Computed values

| crystal | symmetry | theory | elastic stiffness C44 [GPa] | elastic stiffness C55 [GPa] | elastic stiffness C66 [GPa] | elastic stiffness C15 [GPa] | elastic stiffness C25 [GPa] | elastic stiffness C35 [GPa] |
|---|---|---|---|---|---|---|---|---|
| CaHfP2O8 | C2/m, monoclinic | r²SCAN | 66.8 | 52.3 | 42.7 | 24.3 | 25.9 | 11.8 |